strained cells' levels (r2SCAN, without spin-orbit coupling) run on stannous sulfide (SnS) (P213), temperature: 300, bands: hse06, carriers: holes, doping: 19 finished: holes' deformation potential = 1.7 eV
strained cells' levels (r2SCAN, without spin-orbit coupling) run on Nb2SiTe4 (P21/c), temperature: 600, bands: hse06, carriers: holes, doping: 19 finished: holes' deformation potential = 1.8 eV
strained cells' levels (r2SCAN, without spin-orbit coupling) run on K3WN3 (Cmcm), temperature: 600, bands: hse06, carriers: holes, doping: 19 finished: holes' deformation potential = 2.8 eV
strained cells' levels (r2SCAN, without spin-orbit coupling) run on half-Heusler TiCoAs (F-43m), temperature: 300, bands: hse06, carriers: holes, doping: 19 finished: holes' deformation potential = 1.4 eV
strained cells' levels (r2SCAN, without spin-orbit coupling) run on MgZnSb4 (Pc), temperature: 900, bands: hse06, carriers: holes, doping: 19 finished: holes' deformation potential = 0.5 eV
strained cells' levels (r2SCAN, without spin-orbit coupling) run on Cs2NaPt3IrTe6 (R-3m), temperature: 300, bands: hse06, carriers: holes, doping: 19 finished: holes' deformation potential = 1.5 eV
strained cells' levels (r2SCAN, without spin-orbit coupling) run on Sr2PtAs2 (Cmc21), temperature: 600, bands: hse06, carriers: holes, doping: 19 finished: holes' deformation potential = 1.8 eV
strained cells' levels (r2SCAN, without spin-orbit coupling) run on TlCu3S2 (Pbcn) finished: holes' deformation potential = 1.8 eV
strained cells' levels (r2SCAN, without spin-orbit coupling) run on Se3S (P3121), temperature: 600, bands: hse06, carriers: holes, doping: 19 finished: holes' deformation potential = 1.4 eV
strained cells' levels (r2SCAN, without spin-orbit coupling) run on ZnSnO2 (C2/m) finished: holes' deformation potential = 3.2 eV
strained cells' levels (r2SCAN, without spin-orbit coupling) run on InGe2SbTe6 (R3), temperature: 600, bands: hse06, carriers: holes, doping: 19 finished: holes' deformation potential = 2.1 eV
strained cells' levels (r2SCAN, without spin-orbit coupling) run on LaY3Rh3PtSbTe3 (R3m), temperature: 600, bands: hse06, carriers: holes, doping: 19 finished: holes' deformation potential = 2.0 eV
strained cells' levels (r2SCAN, without spin-orbit coupling) run on Ru2HfSi (Fm-3m), temperature: 600, bands: hse06, carriers: holes, doping: 19 finished: holes' deformation potential = 3.1 eV
strained cells' levels (r2SCAN, without spin-orbit coupling) run on SiAsTe3 (R-3), temperature: 600, bands: hse06, carriers: holes, doping: 19 finished: holes' deformation potential = 2.1 eV
strained cells' levels (r2SCAN, without spin-orbit coupling) run on BaCaCd2Sn2P4 (R3m), temperature: 600, bands: hse06, carriers: holes, doping: 19 finished: holes' deformation potential = 2.4 eV
strained cells' levels (r2SCAN, without spin-orbit coupling) run on ordered AuIn0.5Ga0.5Te2 (I222), temperature: 600, bands: hse06, carriers: holes, doping: 19 finished: holes' deformation potential = 2.2 eV
strained cells' levels (r2SCAN, without spin-orbit coupling) run on Cu2BeSiSe4 (I-42m) finished: holes' deformation potential = 1.8 eV
strained cells' levels (r2SCAN, without spin-orbit coupling) run on Cd2Si2AsP3 (C2) finished: holes' deformation potential = 0.9 eV
strained cells' levels (r2SCAN, without spin-orbit coupling) run on Se11S (P2), temperature: 600, bands: hse06, carriers: holes, doping: 19 finished: holes' deformation potential = 2.2 eV
strained cells' levels (r2SCAN, without spin-orbit coupling) run on ordered Mg0.75Hg0.25As4 (C2), temperature: 300, bands: hse06, carriers: holes, doping: 19 finished: holes' deformation potential = 2.9 eV
strained cells' levels (r2SCAN, without spin-orbit coupling) run on TlLaSe2 (R-3m), temperature: 600, bands: hse06, carriers: holes, doping: 19 finished: holes' deformation potential = 2.1 eV
strained cells' levels (r2SCAN, without spin-orbit coupling) run on stannite-type Cu2HgSiTe4, temperature: 600, bands: hse06, carriers: holes, doping: 19 finished: holes' deformation potential = 2.4 eV
strained cells' levels (r2SCAN, without spin-orbit coupling) run on Au3TaTe4 (P-43m), temperature: 300, bands: hse06, carriers: holes, doping: 19 finished: holes' deformation potential = 1.6 eV
strained cells' levels (r2SCAN, without spin-orbit coupling) run on NaZnSnSb (P212121), temperature: 600, bands: hse06, carriers: holes, doping: 19 finished: holes' deformation potential = 2.0 eV
strained cells' levels (r2SCAN, without spin-orbit coupling) run on CaSnTe2 (P4/nmm), temperature: 300, bands: hse06, carriers: holes, doping: 19 finished: holes' deformation potential = 3.3 eV
strained cells' levels (r2SCAN, without spin-orbit coupling) run on ordered Mg0.2Cd0.8Se (I-4) finished: holes' deformation potential = 1.1 eV
strained cells' levels (r2SCAN, without spin-orbit coupling) run on KAg3Sn4Ge3Si3As12 (R3), temperature: 300, bands: hse06, carriers: holes, doping: 19 finished: holes' deformation potential = 0.7 eV
strained cells' levels (r2SCAN, without spin-orbit coupling) run on Mg13HgSi7 (R3), temperature: 300, bands: hse06, carriers: holes, doping: 19 finished: holes' deformation potential = 2.8 eV
strained cells' levels (r2SCAN, without spin-orbit coupling) run on tungsten(IV) telluride (WTe2) (P63/mmc), temperature: 600, bands: hse06, carriers: holes, doping: 19 finished: holes' deformation potential = 3.9 eV
strained cells' levels (r2SCAN, without spin-orbit coupling) run on ordered SiTe0.5S0.5 (P21), temperature: 900, bands: hse06, carriers: holes, doping: 19 finished: holes' deformation potential = 2.5 eV
strained cells' levels (r2SCAN, without spin-orbit coupling) run on HgZn3Sb8 (P21), temperature: 600, bands: hse06, carriers: holes, doping: 19 finished: holes' deformation potential = 1.7 eV
strained cells' levels (r2SCAN, without spin-orbit coupling) run on Ba2AuP (I41/amd) finished: holes' deformation potential = 1.5 eV